Ga3AlN4 in Cm, Cm order with 33% unlike pairs | r2SCAN+D3(BJ) (remark: doubtful: it includes the strain energy of another functional's geometry) | formation energy -0.89 eV atom⁻¹